Calculated properties

* BaBS₃ (space group P1): r2SCAN+rVV10 formation energy per atom -1.28 eV atom⁻¹
* Sc2Os3Ir (space group P63/mmc): DFT-r2SCAN formation energy per atom -0.54 eV atom⁻¹
* CaLuMn₄Si₄ (space group P4/mmm): DFT-r2SCAN formation energy per atom -0.53 eV atom⁻¹
* Mn3WO6 (space group R-3): r2SCAN+U+rVV10 formation energy per atom -2.13 eV atom⁻¹
* YScO3 (space group Pnma): DFT-r2SCAN formation energy per atom -3.85 eV atom⁻¹
* KAg2Te2 (space group I4/mmm): r2SCAN+rVV10 formation energy per atom -0.46 eV atom⁻¹
* Zr₄Al₃C₆ (space group P6₃/mmc): DFT-r2SCAN formation energy per atom -0.74 eV atom⁻¹
* Cr3Si-type V₃Ge: DFT-r2SCAN formation energy per atom -0.38 eV atom⁻¹ [lab value: formation enthalpy = -141.2 kJ/mol (cubic, 298 K)]
* NiVF₆ (space group R3̄): r2SCAN+U formation energy per atom -2.75 eV atom⁻¹
* BaGe₂O₅ (space group Cmce): DFT-r2SCAN formation energy per atom -2.24 eV atom⁻¹
* LuNi₅ (space group P6/mmm): DFT-r2SCAN formation energy per atom -0.30 eV atom⁻¹
* Sc2VO5 (space group P1): DFT-HSE06 formation energy per atom -3.31 eV atom⁻¹